| Crystal | Symmetry | Functional | Bulk modulus [GPa] |
|---|---|---|---|
| Al3 As1 P2 | #156 | DFT (PBEsol) | 82 |